Ge1 Sr2 Zn3 (Pmm2) | r²SCAN+D3(BJ) | mean atomic volume: 24.5 Å³ per atom
Cd2 O3 Zn1 (Cc), at a pressure of 10 GPa | DFT (LDA) | mean atomic volume: 11.0 Å³ per atom
ZnGe4O9 (C2) | DFT-r2SCAN | mean atomic volume: 11.5 Å³ per atom
As1 In6 P5 (Pmm2) | GFN1-xTB (tight binding) | mean atomic volume: 26.8 Å³ per atom